Computed values

Ga<sub>6</sub>P<sub>2</sub>AsSb<sub>3</sub> [P3m1, trigonal] was studied in TM, where its theoretical ε(lowest unoccupied) − ε(highest occupied) equals 0.000 eV.